Calculated properties

* CuMgP₂Sc (space group P3m1, #156): HSE computed band gap Eg 0.25 eV
* MnP-type GePd: GGA-PBEsol isochoric thermal pressure coefficient γV at 300 K calculated with PBEsol 5.05 MPa/K
* AlC₂GeV₄ (space group P6̄m2, #187): r²SCAN volume 11.8 Å³/atom
* LaP₂Tc₂ (space group I4/mmm, #139): r2SCAN, from the Fermi surface average unscreened plasma frequency 4.13 eV